Computed values

ferroelectric LiNbO3, +1.2% [0001] uniaxial strain | PBEsol | min. optical phonon freq. at Γ (imag. as negative): 148.6 cm-1 | directionally averaged lattice thermal conductivity κL at 300 K: 3.973 W/(m·K) | in-plane (⊥ c) lattice thermal conductivity at 300 K: 3.524 W/(m·K) | κph ∥ c at 300 K: 4.870 W/(m·K) | average lattice thermal conductivity of the isotopically pure crystal at 300 K: 3.979 W/(m·K); vs lab value: unstrained LiNbO3 (R3c): thermal conductivity 4.2 W/(m K) (300 K, may be up to 25% too high), thermal conductivity 4.5 W/(m K) (single crystal, in the basal plane, 300 K), thermal conductivity 4.4 W/(m K) (single crystal, along c, 300 K)
CuV2O6 in P-1, No. 2 | PBEsol | min. optical phonon freq. at Γ (imag. as negative): 99.45 cm-1
InAsO4 in Cmcm, No. 63 | PET-OMat-S+D3(BJ) (machine-learned potential) | min. optical phonon freq. at Γ (imag. as negative): 77.14 cm-1 | directionally averaged lattice thermal conductivity κL at 300 K: 8.460 W/(m·K) | average lattice thermal conductivity of the isotopically pure crystal at 300 K: 8.468 W/(m·K)
Sr2PdCu in R3m, -3% biaxial strain in the (11-20) plane | CHGNet 0.3.0 (machine-learned potential) | min. optical phonon freq. at Γ (imag. as negative): 51.58 cm-1
ScTiSnN in P63mc | MACE-MPA-0 (machine-learned potential) | min. optical phonon freq. at Γ (imag. as negative): 61.87 cm-1
In2AlBi3 in Cm, No. 8 | PET-OMAD-S (machine-learned potential) | min. optical phonon freq. at Γ (imag. as negative): 17.83 cm-1
Au3Cu in P4/mmm, No. 123 | HSE06 | min. optical phonon freq. at Γ (imag. as negative): 57.76 cm-1
Rb2VMnF6 in Fm-3m, No. 225 | MACE-MPA-0 (machine-learned potential) | min. optical phonon freq. at Γ (imag. as negative): 70.18 cm-1